{"formula": "tetragonal U3Si(101) surface", "case": "film thickness 4.8 Å", "xc": "r2SCAN+SOC", "remark": "doubtful: it includes the strain energy of another functional's geometry", "surface energy [J/m²]": 1.76}
{"formula": "MgLaRhSi2(100) surface", "sg": "I-4m2", "case": "film thickness 8.2 Å", "xc": "DFT-r2SCAN", "surface energy [J/m²]": 1.41}
{"formula": "NaMnCl3(10-11) surface", "sg": "R-3", "case": "film thickness 10.8 Å", "xc": "DFT-PBEsol", "surface energy [J/m²]": 0.25}
{"formula": "VCoGe", "sg": "Pnma", "case": "(100) surface, 6.0 Å film", "xc": "DFT-HSE06", "remark": "doubtful: it includes the strain energy of another functional's geometry", "surface energy [J/m²]": 1.88}
{"formula": "Mg7In2", "sg": "P-31m", "case": "(11-20) surface, 11.0 Å film", "xc": "MS0", "remark": "doubtful: it includes the strain energy of another functional's geometry", "surface energy [J/m²]": 0.70}
{"formula": "AgAlS2(010) surface", "sg": "Pna2_1", "case": "film thickness 7.9 Å", "xc": "PET-MAD-S 1.6 (machine-learned potential)", "surface energy [J/m²]": 0.52}
{"formula": "Ca2MgPd2(100) surface", "sg": "Immm", "case": "film thickness 10.8 Å", "xc": "r2SCAN+rVV10", "remark": "doubtful: it includes the strain energy of another functional's geometry", "surface energy [J/m²]": 1.08}
{"formula": "RuCu2Al3", "sg": "P4/mmm", "case": "(110) surface, 12.8 Å film", "xc": "DFT-r2SCAN", "surface energy [J/m²]": 1.59}
{"formula": "Ni2CuAl4(010) surface", "sg": "Amm2", "case": "film thickness 5.5 Å", "xc": "DFT-r2SCAN", "remark": "doubtful: the cells may differ in a second way, such as a distortion that only some of them made, so their differences needn't come from the stated change", "surface energy [J/m²]": 1.83}
{"formula": "Ca3Zn2Ga", "sg": "P4/mmm", "case": "(110) surface, 5.1 Å film", "xc": "PET-OMat-S (machine-learned potential)", "surface energy [J/m²]": 0.55}
{"formula": "Rb2MgHF3", "sg": "Immm", "case": "(100) surface, 8.1 Å film", "xc": "DFT-r2SCAN", "surface energy [J/m²]": 0.39}
{"formula": "Ta5Mo4(100) surface", "sg": "I4/mmm", "case": "film thickness 19.3 Å", "xc": "PET-OMat-S (machine-learned potential)", "surface energy [J/m²]": 3.26}
{"formula": "Mg5Sb(100) surface", "sg": "Cmmm", "case": "film thickness 4.4 Å", "xc": "DFT-HSE06", "remark": "doubtful: it includes the strain energy of another functional's geometry", "surface energy [J/m²]": 0.65}
{"formula": "BaAsF(001) surface", "sg": "Cmcm", "case": "film thickness 6.5 Å", "xc": "optPBE-vdW", "remark": "doubtful: it includes the strain energy of another functional's geometry", "surface energy [J/m²]": 0.60}
{"formula": "WMo2Ge4Si2(100) surface", "sg": "Fmm2", "case": "film thickness 9.2 Å", "xc": "DFT-HSE06", "remark": "doubtful: it includes the strain energy of another functional's geometry", "surface energy [J/m²]": 2.19}
{"formula": "SrMg2As2", "sg": "P-3m1", "case": "(10-11) surface, 16.9 Å film", "xc": "BEEF-vdW", "surface energy [J/m²]": 0.55}
{"formula": "CsAu2F7(001) surface", "sg": "C2/c", "case": "film thickness 6.3 Å", "xc": "HISS+SOC", "remark": "doubtful: it includes the strain energy of another functional's geometry", "surface energy [J/m²]": 0.07}
{"formula": "MgLa2MnO6", "sg": "R-3", "case": "(11-20) surface, 5.5 Å film", "xc": "DFT-r2SCAN", "surface energy [J/m²]": 1.28}
{"formula": "Cr2Co(001) surface", "sg": "I4/mmm", "case": "film thickness 11.1 Å", "xc": "DFT-r2SCAN", "surface energy [J/m²]": 3.69}
{"formula": "Sn2Zr3Se8", "sg": "C2/m", "case": "(110) surface, 6.7 Å film", "xc": "DFT-HSE06", "surface energy [J/m²]": 0.35}
{"formula": "Ta2Sn(101) surface", "sg": "I4/mmm", "case": "film thickness 9.8 Å", "xc": "TM", "remark": "doubtful: it includes the strain energy of another functional's geometry", "surface energy [J/m²]": 2.82}
{"formula": "InAl2P2Sb", "sg": "I-4m2", "case": "(100) surface, 8.2 Å film", "xc": "sX-LDA", "remark": "doubtful: it includes the strain energy of another functional's geometry", "surface energy [J/m²]": 0.81}
{"formula": "RuB(10-10) surface", "sg": "P6_3/mmc", "case": "film thickness 4.9 Å", "xc": "DFT-HSE06", "remark": "doubtful: it includes the strain energy of another functional's geometry", "surface energy [J/m²]": 2.52}
{"formula": "CaZnAl", "sg": "Imm2", "case": "(100) surface, 9.0 Å film", "xc": "DFT-PBEsol", "surface energy [J/m²]": 1.12}